Simulation summary

Within G0W0@r2SCAN, amorphous In-Ga-Zn oxide (In:Ga:Zn = 3:1:2) (remark: a learned potential made the glass; larger cells give narrower gaps) is found to have a calculated E_g including tail states of 2.52 eV.
An O atom (bonded to 1 In, 1 Ga and 1 Zn; to 1 In and 2 Ga without the defect; 2.32 Å from the defect) at an O vacancy (charge +2; the missing O was bonded to 2 In, 1 Ga and 1 Zn; nearest metals Zn at 2.1 Å, In at 2.5 Å, In at 2.5 Å, Ga at 2.7 Å and In at 3.5 Å) in amorphous In-Ga-Zn-O (In:Ga:Zn = 3:1:1) was studied in HSE06 on r2SCAN geometries (remark: such values missed their lab check; a learned potential made the glass; includes a lasting rearrangement of the glass), where its ¹⁷O NMR quadrupolar coupling parameter C_Q equals 4.96 MHz.
the cleavage of the Zn–O bond in the Zn(OH)(H₂O)₂–OZn(OH)(H₂O)₂ cluster (a model of In, Ga, Zn or Sn oxide, e.g. IGZO or ITO) by aqueous HF₂⁻ (1 M etchant, 3 more waters treated explicitly, bond from the metal to the incoming group forms first) was studied in ωB97M-V/SMD//B3LYP-D4 (remark: this method missed its lab check; the metal has fewer neighbors than in many solids, so may react far more easily than its film; the metal may hold too few waters; ωB97M-V's barriers on metals are below measured ones; forms with a further bridge, which can be much lower, were left out), where its ΔG‡ at 25 °C (maximum rise in G from the reactants or any prior on- or off-path minimum) equals 45.4 kJ mol⁻¹ and its log10 k (Eyring, per bond, k in s⁻¹, 25 °C, 1 M etchant) equals 4.8.
ABC-type thermal ALD of Mo on Mo(110) (A = Mo(CH2CHCH2)Cp(CO)2, B = HI, C = H₂) (doses: 10 Pa for 2 s then 100 Pa for 10 s then 100 Pa for 10 s, with 5 s purges) was studied in a mean-field microkinetic model on rev-vdW-DF2 (worse than guessing on published processes) (remark: this model missed its lab check; the precursor already loosens a ligand as it lands; the model has no sink for the precursor's carbon, so any that stays limits growth; no growth of Mo, with solid MoC favoured; that may be false, as this functional puts deposition too far uphill), where its net growth per cycle (GPC) of Mo at 200 °C equals 0.00 atoms/nm² and its net growth per cycle (GPC) of Mo at 400 °C equals 0.011 atoms/nm².
Within RPBE//r2SCAN+rVV10, the reaction 1/2 Br2(g) → Br(surface) on initially bare Ge(100), with buckled dimers (p(2×2)), after adsorbing 1.6 Br per nm² (1.28 nm² cell) (remark: r2SCAN+rVV10 missed its lab check on metals) is found to have a mean differential reaction energy over the range from zero to this coverage of -1.55 eV.
[Cu(C₆H₄N₃)(H₂O)₄]+ in water (square pyramidal, doublet, ligand bound by 1 ring N; ligand, in any protonation state: benzotriazole) was studied in ωB97M-V/SMD//B3LYP-D4 with no outer waters, where its Cu partial atomic charge (IAO) equals 1.43 e, its intrinsic atomic orbital charge on the benzotriazole ligand equals -0.69 e, its IAO charge per coordinated H2O (avg.) equals 0.06 e, its highest IAO charge on any H atom equals 0.445 e and its Cu spin population equals 0.74.
Within r2SCAN+rVV10, the etch step (*Si)SiCl3 + Cl(g) → *Si• + SiCl4(g) (Cl• breaking the last Si-Si back bond; once the site has reacted with 2 Cl2) on (100)-(2×1) Si₀.₅Ge₀.₅ with one Cl on each dimer atom (surface unit cell of 1.22 nm²) (remark: this method missed its lab check on barriers; includes the strain of a crowded layer; one random arrangement of the alloy; other bonds change too; semilocal DFT tends to lower or remove radicals' barriers) is found to have an activation energy of the reverse reaction, measured from the adsorbed products of 4.60 eV.
B–N bond cleavage in adsorbed BN, leaving B* and N*, on CoSi₂(111) with Si termination was studied in rev-vdW-DF2 (remark: not checked against measurements; the surface itself rearranges), where its reaction energy for separately adsorbed reactants and products equals 1.51 eV.
Tricarbonyl(trimethylenemethane)ruthenium adsorbed on a full inhibitor layer of bis(dimethylamino)dimethylsilane (bound by SiMe2(NMe2)2 + H* → SiC4H12N* + C2H7N; 1.9 per nm²), less one molecule per cell, on disordered RuO2 layer on Ru(0001), with 3.8 OH per nm² (a model of ruthenium's native oxide) (1.57 nm² cell) was studied in r2SCAN+rVV10 (remark: not checked against measurements; one patch of a glass that a learned potential made), where its molecular adsorption energy, E(surface + molecule) − E(surface) − E(molecule) equals -0.93 eV.
Within RPA+rSE@PBEsol//r2SCAN+rVV10, MoOCl₄-adsorbed hydroxylated m-HfO₂ (-111) surface, 2.3 bridging and 2.3 terminal OH groups/nm² (0.76 intact molecules per nm²) (remark: not checked against measurements; partly dissociated, with a bond stretched by over 18%; a bond of the surface opens) is found to have an adsorption energy (negative if bound) of -2.69 eV.
The phosphorus–hydrogen complex (P(Si)–Hᵢ) in beta-Si₃N₄ (charge 0, Cs symmetry, local vibrational mode: the highest of 3, mainly a stretch of N-H) was studied in PBEsol at r2SCAN's lattice, where its ω_harm equals 3487 cm-1.
The etch step *NbOF + *F → NbOF2(g) (the Nb is an adatom, and takes F from the terrace) on Nb(110) with 3.3 F per nm² on its terrace (1.23 nm² cell) was studied in RPBE//r2SCAN+rVV10 (remark: not checked against measurements; the open-shell product is less sure), where its reaction energy to the separated products equals 2.94 eV.
the oxygen vacancy complexed with hydrogen in the vicinity of the interface of amorphous Al₂O₃ with bixbyite-type In₂O₃(001) (z = 5.2 Å into amorphous Al₂O₃, with z = 0 at interface 1) was studied in HSE06 (remark: one site in one model; the passivant doesn't stay bonded at the defect), where its net spin moment, q = +2 equals 1 μB, its net atomic charge on the H atom from IAO population analysis, charge state +2 equals 0.06 e and its largest atomic Hirshfeld spin population, on H, charge state +2 equals 0.45 μB.
a Si dangling bond (backed by three N) with P in place of the Si near the interface of SiO2 on Si3N4 (2.0 Å into the amorphous Si3N4 from interface 1) was studied in TASK (remark: one site in one model; one charge is only metastable; the glass itself may hold the carrier; the same calculation in HSE06 missed its lab check), where its defect level (+1/0) above E_V of a-Si₃N₄ equals -0.25 eV.
Al2La (Fd-3m) (0.2 at.% excess Al) was studied in RPBE + transition-state theory with r2SCAN vibrations (remark: the same calculation in r2SCAN missed its lab check on diffusion in compounds; a lower path may exist), where its activation energy for net-transport (not tracer) diffusion of La at 300 °C equals 0.77 eV, its log10 of the mass-transport (non-tracer) diffusion coefficient of La in cm²/s at 100 °C equals -15.7, its log10 of the mass-transport (non-tracer) diffusion coefficient of La in cm²/s at 300 °C equals -12.1 and its log10 of the mass-transport (non-tracer) diffusion coefficient of La in cm²/s at 400 °C equals -11.1.
Within LAK on r2SCAN geometries, β-Ga2O3 (C2/m) with I on 2.78% of the O sites (1.6×10²¹ cm⁻³) (periodic array of neutral dopants, site beside 3 Ga (1 of them tetrahedral), at the undoped r2SCAN lattice, no spin-orbit coupling) (remark: the same calculation in HSE06 missed its lab check; forms that distort the whole host were lower) is found to have a conductivity effective mass along a for the undoped host with rigid bands filled to the same electron concentration of 0.498 mₑ, an electron optical effective mass along b from the rigid bands of the pristine host at equal carrier density of 0.478 mₑ and an optical effective mass perpendicular to the ab plane of the undoped host in the rigid-band approximation at the same electron concentration of 0.475 mₑ.
Within r2SCAN ΔSCF on r2SCAN+rVV10 geometries, a Si atom (in C2H7NSi; bonded to H and N, and to O of the surface) of the adsorbed product of the step O-SiH(NMe2)2* + H → O-SiH(NMe2)* + HNMe2 (earlier: SiH(NMe2)3 binds at O-H and loses NMe2 as HNMe2) on α-cristobalite SiO2(101) with 4.9 single silanols per nm² (coverage 0.61 per nm²) (remark: its lab check passed, but had no case like this; the product may have lower forms) is found to have an E_B(Si 2p3/2) (adsorbate-free surface E_vac = 0, calibrated to one experimental line) of 107.71 eV, a Si 2p3/2 binding energy shift relative to the substrate peak of -0.94 eV, an initial-state contribution to the Si 2p3/2 core-level shift relative to the substrate peak of -0.72 eV and a core-hole screening contribution to the Si 2p3/2 BE shift relative to the substrate signal of -0.22 eV.
Within r2SCAN on HSE06 geometries, Mg on Zn's site next to a vacancy of Zn in wurtzite ZnO (P63mc) (charge -1, spin 1/2, about Cs symmetry, nucleus: Zn with 4 O at 1.93 to 2.00 Å, 2.0 Å from the atom with the most spin, mean of 2 alike) (remark: the isotropic part lacks core polarization) is found to have a ⁶⁷Zn isotropic hyperfine interaction A_iso of -17.7 MHz and a Zn-67 anisotropic HFCC A_dip (A∥ = A_iso + 2A_dip) of -1.89 MHz.
A chromium dopant on a titanium site in rutile TiO₂ (No. 136) was studied in DD-RSH-CAM (remark: this method missed its lab check on levels), where its emission bandwidth at 300 K for electron capture by a center of charge 0 equals 0.72 eV.
the gas-phase bond fission of MoH₂F yielding MoH₂ + F was studied in r2SCAN-D4//ωB97X-D3(BJ) (remark: not checked against measurements), where its ΔE_diss(0 K) equals 5.25 eV.
Within TASK, a near-interface Si vacancy in SiO₂/Si(110) (depth 2.9 Å in Si (interface 1), site coordinated by 4 Si) (remark: one site in one model; shallow levels aren't counted; a nearby site is lower; a lower state of another sort isn't counted) is found to have a stable charge state at the Si VBM of 0.00 e and a q(E_F = E_C), Si of -2 e.
Within LAK ΔSCF on r2SCAN geometries, an In atom (neighbours O at 2.04, 2.04, 2.08 and 2.08 Å; nearest metal Zn at 3.22 Å; 2.37 Å from the defect) at an O vacancy (charge +2; the missing O was bonded to 4 In; nearest metals In at 2.2 Å, In at 2.4 Å, In at 2.4 Å, In at 2.4 Å and Zn at 3.6 Å) in amorphous In-Ga-Zn-O (In:Ga:Zn = 5:1:3) (remark: not checked against measurements; a learned potential made the glass; without the cell's charged background, about 0.2 eV higher per unit of positive charge) is found to have an In 3d core-level binding energy shift relative to the In average in the defect-free film of 0.22 eV.
Within r2SCAN with HSE06 band edges, an antimony dopant on a zirconium site in tetragonal ZrO₂ (remark: the host's gap may be too narrow; this method missed its lab check) is found to have an E(+/−) - E_VBM of 3.58 eV and an E_CBM - E(+/−) of 2.13 eV.
A C atom (bonded to 2 H, O and C; one of 4 alike) of intact adsorbed Si(OEt)4 on Ru(0001) slab with an ordered (2×2) overlayer of O adatoms in threefold hcp positions (¼ monolayer) (coverage = 0.99/nm2) was studied in r2SCAN on r2SCAN+rVV10 geometries (remark: the hole is probably overscreened in this small cell), where its Bader charge on C in the core-hole state, including the charge of the hole equals -0.61 e and its screening electrons gained by the adsorbate with the core hole (Bader count, which overstates charge transfer) equals 0.39.
Within r2SCAN+rVV10//rev-vdW-DF2, SiH₂SiH₂* → 2 SiH₂* on Si-terminated TaSi₂(10-12) (remark: not checked against measurements; an adsorbate has partly split) is found to have a reaction energy for separately adsorbed reactants and products of -0.20 eV.
Within r2SCAN, an O atom (bonded to 2 In and 1 Zn; 3.84 Å from the defect) at an O vacancy holding one H (charge -1; as H on metal; the missing O was bonded to 2 In and 2 Zn; nearest metals In at 2.2 Å, In at 2.2 Å, Zn at 2.5 Å, Zn at 2.9 Å and Zn at 3.0 Å) in amorphous In-Ga-Zn-O (In:Ga:Zn = 2:1:2) (remark: such values missed their lab check; a learned potential made the glass; it may ionize in a larger cell; metals trap two of the electrons, and in HSE06 such forms are almost never as stable as charge +1; includes a lasting rearrangement of the glass) is found to have a ¹⁷O NMR quadrupolar coupling parameter C_Q of 3.47 MHz and an asymmetry η_Q of the quadrupole coupling tensor of 0.85.
An In atom (bonded to 5 O; to 4 O without the defect; 3.53 Å from the defect) at interstitial H (charge -1; as H on metal; nearest metals Ga at 1.5 Å, Ga at 2.6 Å, Ga at 2.9 Å, In at 2.9 Å and In at 3.3 Å) in amorphous oxide of In and Ga in the atomic ratio 2:1 was studied in HSE06 on r2SCAN geometries (remark: such values missed their lab check, which had only other elements; a learned potential made the glass; usually not the lowest form at this charge; includes a lasting rearrangement of the glass), where its nuclear quadrupole interaction constant C_Q(¹¹⁵In) equals -286 MHz.
Si(OH)(NH₂)₂(NHSiH₃) + H₂O → SiH₃(NH₂) + Si(OH)₂(NH₂)₂ (in water) (purely implicit solvation in pure water, undissociated molecules at 1 M) was studied in DLPNO-CCSD(T)/CBS//B3LYP-D4 plus ωB97M-V/SMD solvation (remark: checked against only a few measurements), where its ΔG_rxn at 25 °C equals -38.1 kJ mol⁻¹.
Within r2SCAN, a Zn atom (bonded to 4 O; 3.58 Å from the defect) at interstitial H (charge -1; as a hydroxyl; nearest metals Zn at 2.5 Å, Zn at 2.5 Å, In at 2.5 Å, Zn at 2.6 Å and Zn at 2.8 Å) in amorphous In-Zn oxide (In:Zn = 1:2) (remark: not checked against measurements; a learned potential made the glass; metals trap two of the electrons, and in HSE06 such forms are almost never as stable as charge +1; without the cell's charged background, about 0.2 eV higher per unit of positive charge; with the core hole its sign may differ) is found to have a Zn 1s XPS binding energy shift (initial-state approximation) referenced to the mean of all Zn sites in the defect-free film of 0.25 eV and an initial-state Zn 1s core-level shift (CLS) from the same atom's binding energy in the pristine structure of -0.39 eV.
Within B2GP-PLYP-D3(BJ)//ωB97X-D3(BJ), the gas-phase dissociative ionization e⁻ + BBr3(CO) → BBr2(CO) + Br⁺ + 2 e⁻ (remark: not checked against measurements) is found to have a thermochemical threshold at 0 K of 14.38 eV.
Within B2GP-PLYP-D3(BJ)//ωB97X-D3(BJ), the gas-phase dissociative electron attachment e⁻ + GaF3 → GaF2⁻ + F (remark: not checked against measurements) is found to have a thermochemical threshold at 0 K of 2.30 eV.
Within ωB97M-V without VV10//ωB97X-D3(BJ), gaseous Mo(CO)2(PF3) (name: dicarbonyl(trifluorophosphine)molybdenum) (remark: not checked against measurements) is found to have a static electronic polarizability (α_xx + α_yy + α_zz)/3 of 13.9 Å^3.